Computed values

With a calculation of effective masses (r²SCAN on HSE06's structure, without spin-orbit coupling), we obtain for Mg2CdAs2 [P3m1] a mean hole mass of 0.39 mₑ, a density-of-states mass of the electrons of 0.59 mₑ, an electron mass in the lightest direction of 0.20 mₑ, an electron mass in the heaviest direction of 0.21 mₑ, an electrons' distance to the next band at their edge of 0.96 eV and a density-of-states mass of the holes of 1.05 mₑ. With optB86b-vdW, we obtain for NaZnP [Pnma, no. 62] a formation energy of -0.43 eV per atom. With r²SCAN, we obtain for Li7PbSi2 [R3m, no. 160] a magnetic moment of 0.00 μB per atom. With r²SCAN, we obtain for AgSbO3 [R-3c, no. 167] a formation energy of -1.06 eV per atom. Calculations on CsMgI3 [P63/mmc, no. 194] with r²SCAN+rVV10 yield a volume of 40.1 Å³ per atom. Calculations on TlYS2 [R-3m] with r²SCAN, of the electrons alone, at long wavelengths yield a refractive index of 2.548 and a birefringence of 0.119. With GW (G₀W₀@r²SCAN), we obtain for rock-salt RbCl [Fm-3m] (start: r²SCAN) a computed band gap of 8.32 eV. Experiment gives it a band gap of 8.2 eV (rocksalt, 80 K, direct, Γ15(3/2)-Γ1 interband threshold, optical absorption). Calculations on SiF2 [C2/m, no. 12] with r²SCAN+rVV10 yield a formation energy of -2.63 eV per atom.